First-principles data

Zr2Pd2InBi (I-42d) / r2SCAN shifted to the HSE06 gap / static refractive index n(0): 4.55 / ε_inf: 20.7 / n at 589 nm: 5.24 / Δn (long-wavelength limit): 0.020 / birefringence Δn at 589 nm: 0.265 / lowest photon energy with direct absorption coefficient α_dir ≥ 1 μm⁻¹: 0.86 eV
Ca5Zn2Ga (I4/mcm) / r2SCAN / ωp: 2.84 eV / RMS Fermi velocity: 4.06 ×10⁵ m/s / λ × ρ0: 26.2 ×10⁻¹⁶ Ω m² / ħω_p,min: 2.10 eV / highest plasma frequency ωp in any direction: 3.15 eV / ρλ along the most favorable axis: 21.9 ×10⁻¹⁶ Ω m²
Ni3IrGa4 (I4/mmm) / r2SCAN / average Bader volume per Ni atom: 12.0 Å³ / average Bader volume per Ir atom: 18.8 Å³ / average Bader volume per Ga atom: 11.4 Å³
Hf3TaGa2 (Fmm2) / r2SCAN / mean ε2 over 800–2500 nm (interband only, no Drude term): 29